{"compound": "CsPb₃O₆", "space_group": "#162", "method": "r2SCAN meta-GGA", "magnetic moment per atom [μB per atom]": 0.00}
{"compound": "NaHS", "space_group": "#11", "method": "r2SCAN meta-GGA", "magnetic moment per atom [μB per atom]": 0.00}
{"compound": "Ni₇Cr₂O₁₀", "space_group": "#12", "method": "r2SCAN+U", "magnetic moment per atom [μB per atom]": 0.00}
{"compound": "Yb₂AsI", "space_group": "#166", "method": "r2SCAN meta-GGA", "magnetic moment per atom [μB per atom]": 0.00}
{"compound": "Ba₂MgInBi₄", "space_group": "#8", "method": "r2SCAN meta-GGA", "magnetic moment per atom [μB per atom]": 0.00}
{"compound": "Au3AsI", "space_group": "R-3m", "method": "r2SCAN+D4", "magnetic moment per atom [μB per atom]": 0.00}
{"compound": "Ca4Bi2O", "space_group": "I4/mmm", "method": "HSE06 hybrid DFT", "magnetic moment per atom [μB per atom]": 0.00}
{"compound": "Sc₃Os₃Cu₂Be", "space_group": "#12", "method": "r2SCAN meta-GGA", "magnetic moment per atom [μB per atom]": 0.00}
{"compound": "LaFeGe3", "space_group": "I4mm", "method": "r2SCAN meta-GGA", "magnetic moment per atom [μB per atom]": 0.23}
{"compound": "Mn₉O₈Cl₂", "space_group": "#115", "method": "r2SCAN meta-GGA", "remark": "the magnetic order is undecided", "magnetic moment per atom [μB per atom]": 0.26}
{"compound": "LiAg", "space_group": "#187", "method": "r2SCAN meta-GGA", "magnetic moment per atom [μB per atom]": 0.00}
{"compound": "γ-Si₃N₄", "method": "GGA-PBE", "magnetic moment per atom [μB per atom]": 0.00}
{"compound": "Cs₃CdH₅", "space_group": "#140", "method": "r2SCAN meta-GGA", "magnetic moment per atom [μB per atom]": 0.00}
{"compound": "Na₂FeIO₆", "space_group": "#14", "method": "r2SCAN meta-GGA", "magnetic moment per atom [μB per atom]": 0.00}
{"compound": "LiAlVF6", "space_group": "P312", "method": "r2SCAN+U", "magnetic moment per atom [μB per atom]": 0.00}
{"compound": "BaAl₂S₄", "space_group": "#82", "method": "GGA-PBE", "magnetic moment per atom [μB per atom]": 0.00}